Calculated properties

With HSE06 (partly with r²SCAN force constants) + T-matrix and Boltzmann transport, we obtain for Ru_In in cubic indium phosphide [F-43m] (+1 charge state, 1 × 10²⁰ defects per cm³, excluding phonon scattering by free carriers) (remark: the same calculation in r2SCAN missed its lab check on dopants that give free carriers; the defect's scattering is probably a little low; from a small supercell, whose images affect the defect strongly) a phonon thermal conductivity degradation (T = 300 K) of 46 % and a defect-induced thermal resistivity at 300 K of 12 m K/kW. Calculations on an O atom (bonded to 1 In, 1 Ga and 1 Zn; 3.31 Å from the defect) at an O vacancy (charge 0; the missing O was bonded to 1 In, 2 Ga and 1 Zn; nearest metals Zn at 1.5 Å, Ga at 1.7 Å, Ga at 2.3 Å, In at 2.4 Å and Ga at 3.7 Å) in low-density a-InGaZnO4 model with ρ = 5.53 g·cm⁻³ with r²SCAN (remark: not checked against measurements; a learned potential made the glass; with the core hole its sign may differ) yield an initial-state O 1s core-level binding energy shift relative to the O average in the defect-free film of 0.08 eV and a change in the atom's initial-state O 1s binding energy on introducing the defect of 0.01 eV. With ωB97M-V//ωB97X-D3(BJ), we obtain for the gas-phase dissociation CoCp(CO)(NH3) → CoCp(CO) + NH3 (remark: not checked against measurements; the double hybrid and the other functionals disagree; a ground state's spin is unsure) a bond dissociation energy at 0 K of 0.53 eV. With r²SCAN, we obtain for an O atom (bonded to 1 Ga and 2 Zn; to 1 In, 1 Ga and 2 Zn without the defect; 2.81 Å from the defect) at interstitial H (charge -1; as a hydroxyl; nearest metals In at 2.4 Å, Zn at 2.5 Å, In at 2.6 Å, Zn at 2.6 Å and Ga at 3.5 Å) in amorphous In-Ga-Zn oxide (In:Ga:Zn = 1:1:4) (remark: not checked against measurements; a learned potential made the glass; it may ionize in a larger cell; metals trap two of the electrons, and in HSE06 such forms are almost never as stable as charge +1; without the cell's charged background, about 0.2 eV higher per unit of positive charge; with the core hole its sign may differ) an initial-state O 1s core-level binding energy shift relative to the O average in the defect-free film of -0.69 eV and a change in the atom's initial-state O 1s binding energy on introducing the defect of -0.62 eV. With r²SCAN+rVV10, we obtain for ZrCp(NMe2)3 adsorbed on amorphous SiO2 with 4.1 Si-CH3 per nm² (molecularly adsorbed at 0.69 per nm²) (remark: one small patch, and a learned potential made the glass) a slab deformation energy of 0.01 eV, a molecular deformation energy on adsorption of 0.05 eV, an adsorbate-surface interaction energy relative to the deformed fragments of -0.83 eV and an E_c^nl contribution to E_ads of -0.58 eV. With HSE06 on r²SCAN geometries, we obtain for an H atom (neighbours Zn at 1.61 Å (which has 4 O), In at 2.05 Å (5 O); nearest O at 2.49 and 2.54 Å) at an O vacancy holding one H (charge -1; as H on metal; the missing O was bonded to 3 In and 1 Zn; nearest metals In at 1.9 Å, In at 2.2 Å, In at 2.2 Å, In at 2.4 Å and Zn at 2.9 Å) in amorphous phase of In-Ga-Zn-O with 4:2:3 cation stoichiometry (remark: such values missed their lab check, which had only other elements; a learned potential made the glass; it may ionize in a larger cell; metals trap two of the electrons, and in HSE06 such forms are almost never as stable as charge +1) a ²H C_Q of 0.066 MHz and an electric field gradient asymmetry parameter of 0.12. With scalar-relativistic MP2, we obtain for an isolated pair of neutral P and Re atoms (lowest electronic state found, classical scattering by the repulsive part of the potential, by centre-of-mass energy) (remark: not checked against measurements) a cross section for momentum transfer at an energy of 100 eV of 3.96 Å² and a cross section for momentum transfer at an energy of 300 eV of 2.47 Å². With HSE, we obtain for Gd,Ta-codoped polar orthorhombic HfO2 (Pca2₁) with 3.12% Gd and 3.12% Ta on the cation sites (0 GPa, Hf30GdTaO64 quasirandom supercell, single configuration) (remark: not checked against measurements; 4f levels left out) a calculated energy band gap (counting any defect levels) of 5.4 eV. Calculations on an In atom (bonded to 6 O at 2.10 to 2.24 Å) in amorphous indium gallium oxide with an atomic In:Ga ratio of 3:1 (sample 3, generated by quenching, no defect introduced) with LAK on r²SCAN geometries (remark: such values missed their lab check, which had only other elements; a learned potential made the glass; the sign means little, as η is near 1) yield a ¹¹⁵In quadrupolar coupling constant C_Q of 120 MHz. Calculations on Pd3Pb2Se2 [R-3m] (r2SCAN structure) with LAK yield an a-axis ρ₀λ figure of merit in the constant-mean-free-path approximation of 48.2 ×10⁻¹⁶ Ω m², a ρλ along the c axis at constant λ of 42.9 ×10⁻¹⁶ Ω m² and a ρ_0λ from the directionally averaged conductivity in the constant-mean-free-path approximation of 46.3 ×10⁻¹⁶ Ω m². Calculations on the reaction C6H9* + H2O → hexyne + OH* at a full inhibitor layer of 3-hexyne (bound by hexyne → C6H9* + ½ H2; 3.2 per nm²) on clean Ru(0001) (1.57 nm² slab cell, gas phase at 10 Pa) with transition-state theory on rev-vdW-DF2//r²SCAN+rVV10 (remark: r2SCAN+rVV10 missed its lab check on layers' densities and losses; a higher saddle may lie on the way; the loss may only thin the layer) yield a log10 of the net rate per site in s⁻¹ at 150 °C, ignoring competing reactions of -16.8, a log10 of the net rate per site in s⁻¹ at 250 °C, ignoring competing reactions of -12.1, a log10 of the net rate per site in s⁻¹ at 350 °C, ignoring competing reactions of -8.9 and a log10 of the net rate per site in s⁻¹ at 450 °C, ignoring competing reactions of -6.6. With PBE0-D3(BJ)//ωB97X-D3(BJ), we obtain for the PH3⁺ + Ru(CO)3 + 2e⁻ fragmentation channel of gas-phase Ru(CO)3(PH3) under electron impact (remark: not checked against measurements) a thermochemical onset at 0 K of 11.34 eV.